With binary-encounter-Bethe (BEB) theory on G0W0 levels//ωB97X-D3(BJ), we obtain for gaseous BaI2 (name: barium diiodide) (remark: not checked against measurements; too low, as an outer core shell is left out) a Maxwell-averaged electron ionisation rate coefficient ⟨σv⟩ at T_e = 2 eV of 1.9e-15 m³/s, a Maxwell-averaged electron ionisation rate coefficient ⟨σv⟩ at T_e = 3 eV of 1.1e-14 m³/s, a Maxwell-averaged electron ionisation rate coefficient ⟨σv⟩ at T_e = 5 eV of 5.2e-14 m³/s and a Maxwell-averaged electron ionisation rate coefficient ⟨σv⟩ at T_e = 10 eV of 1.9e-13 m³/s.